a shorted capacitor of polar (Pca21) Hf0.5Zr0.5O2 (001) between Ti-ended TiN(111) electrodes (8 cation planes thick, ordered alloy, rock-salt TiN strained to fit the film, abrupt single-domain model, polarization counted from cubic fluorite, with 1/2 N added for each outermost cation at its top interface) was studied in RPBE on r²SCAN+rVV10 geometries (remark: not checked against measurements), where its energy difference between the polarities (polarized up minus down) equals -0.03 J/m².
Within spin-polarized r²SCAN+rVV10 on geometries relaxed without spin, a ferroelectric o-phase (Pca21) Hf0.5Zr0.5O2 (001) layer between two grounded W (110) contacts (8 cation planes thick, ordered alloy, bcc W strained to fit the film, abrupt single-domain model, polarization counted from cubic fluorite, with 1/2 O removed for each outermost cation at its top interface) (remark: not checked against measurements) is found to have an energy difference between the polarities (polarized up minus down) of 0.22 J/m².
Within LDA on r²SCAN+rVV10 geometries, a shorted PbTiO3-based FeCAP (P4mm phase, (001) orientation) with Pt(001) electrodes (17 cation planes thick, ending in TiO2, fcc Pt strained to fit the film, abrupt single-domain model, with Nb in place of all the outermost cations at its top interface) (remark: not checked against measurements) is found to have an energy difference between the polarities (polarized up minus down) of -0.46 J/m².
the Pt(111)/wz-Al0.67Sc0.33N(0001)/Pt(111) heterostructure under short-circuit conditions (8 cation planes thick, ordered alloy with zigzag chains of the rarer cation, fcc Pt strained to fit the film, abrupt single-domain model, with 1/3 N removed for each outermost cation at its top interface) was studied in LDA on r²SCAN+rVV10 geometries (remark: not checked against measurements), where its energy difference between the polarities (polarized up minus down) equals 0.43 J/m².
a short-circuited SrRuO3/BaTiO3/SrRuO3 (001) capacitor with a tetragonal P4mm film and RuO2-terminated electrodes (17 cation planes thick, ending in BaO, cubic perovskite SrRuO3 strained to fit the film, abrupt single-domain model, with Pb in place of all the outermost cations at its top interface) was studied in LDA on r²SCAN+rVV10 geometries (remark: not checked against measurements), where its energy difference between the polarities (polarized up minus down) equals 0.03 J/m².